{"compound": "CsLi2CeBr6", "space_group": "#148", "method": "r²SCAN+U", "J_s [T]": 0.031}
{"compound": "LaNi4Ag", "space_group": "#187", "method": "r²SCAN", "J_s [T]": 0.14, "electron spin polarisation at ε_F [%]": -57}
{"compound": "LaMnO3 (lanthanum manganite)", "space_group": "#15", "method": "r²SCAN+U", "J_s [T]": 0.77, "electron spin polarisation at ε_F [%]": 100}
{"compound": "V10Co", "space_group": "C2/m", "method": "r²SCAN", "J_s [T]": 0.10, "electron spin polarisation at ε_F [%]": -6}
{"compound": "Ta4Ni4Ir5", "space_group": "#87", "method": "r²SCAN", "J_s [T]": 0.086, "electron spin polarisation at ε_F [%]": -1}
{"compound": "WMo2Cr3", "space_group": "#65", "method": "r²SCAN", "J_s [T]": 0.073, "electron spin polarisation at ε_F [%]": -12}
{"compound": "EuRuSn3", "space_group": "#223", "method": "r²SCAN", "J_s [T]": 0.67, "electron spin polarisation at ε_F [%]": 47}
{"compound": "CrRu2Ir", "space_group": "#123", "method": "r²SCAN", "J_s [T]": 0.16, "electron spin polarisation at ε_F [%]": 12}